PBE predicts that CaMo2Si2C [P4/mmm, No. 123] has a net magnetic moment μ of 0.00 μ_B/atom.
r2SCANh predicts that the strontium manganese oxide Sr2Mn2O5 [Pbam, No. 55] has a ΔHf of -2.63 eV per atom.